Calculated properties

Within MACE-MPA-0 (machine-learned potential), TaLiO₃ [P4/mbm, tetragonal] is found to have an E_f of -2.79 eV per atom. When TaLiO3 (hexagonal, R3c) is measured, the formation enthalpy is -1419.2 kJ/mol, or -2.9418 eV/atom (298 K). Ba3ZnP2O [P4/mmm] was studied in DFT (PBE), where its E_f equals -1.27 eV per atom. Within r2SCAN meta-GGA, Ti2W3 [C2/m] (remark: doubtful: it includes the strain energy of another functional's geometry) is found to have an E_f of -0.03 eV per atom. Within SevenNet-0+D3(BJ) (machine-learned potential), Li3SrAlTe4 [P-43m] is found to have an E_f of -0.75 eV per atom. BiNiO3 [P4mm] was studied in PW91 (remark: doubtful: it includes the strain energy of another functional's geometry), where its E_f equals -0.92 eV per atom. Within PET-OMAD-S (machine-learned potential), WVSi4 [Cmmm] is found to have an E_f of -0.50 eV per atom. PtFeSr₂O₆ [P4/mmm, tetragonal] was studied in LAK (remark: doubtful: it includes the strain energy of another functional's geometry), where its E_f equals -1.98 eV per atom. Ca2ScNbO6 [Pmm2] was studied in DFT (PBEsol), where its E_f equals -3.12 eV per atom. Within MACE-MPA-0 (machine-learned potential), NbTaAlYO₈ [P2, monoclinic] is found to have an E_f of -3.11 eV per atom. SnGeSi₄O₁₂ [C2, monoclinic] was studied in vdW-DF-cx, where its E_f equals -2.28 eV per atom. Sc2Cl3Br3 [R3] was studied in DFT-LDA, where its E_f equals -2.23 eV per atom. Within vdW-DF2, AuNi₄Co₂Fe [Pmm2, orthorhombic] (remark: doubtful: it includes the strain energy of another functional's geometry) is found to have an E_f of 0.20 eV per atom. ZnO [P6₃/mmc, hexagonal] was studied in r2SCAN meta-GGA (remark: doubtful: it includes the strain energy of another functional's geometry), where its E_f equals -1.37 eV per atom. Experimentally, ZnO (P63mc) has a formation enthalpy of -348.28 kJ/mol (298.15 K). Zr₅Hf₂N₇ [C2/m, monoclinic] (C2/m configuration, 38% heteroatomic pairs) was studied in PET-OMat-S (machine-learned potential), where its E_f equals -1.82 eV per atom. GaIn₃PAs₃ [R3m, rhombohedral] was studied in PET-OMat-S (machine-learned potential), where its E_f equals -0.22 eV per atom. Within DFT-LDA, Na3LiCl4 [P-43m] is found to have an E_f of -1.88 eV per atom.